Calculated properties

NaO<sub>2</sub>Sc (R-3m, no. 166), at 12 GPa / SevenNet-0 (machine-learned potential) (remark: doubtful: it relaxed to a cell whose proportions differ from the given one's by over 8%) / volume 14 Å³/atom
triclinic AgCuCdGeSe3S (P1) / r2SCAN+rVV10 / volume 23 Å³/atom